First-principles data

According to DFT-r2SCAN, a neutral arsenic interstitial (Asᵢ) in tetragonal ordered In₀.₄Al₀.₆P₀.₂As₀.₈ (space group I-4m2) (30-atom supercell) has a largest shift of a host atom of 1.064 Å.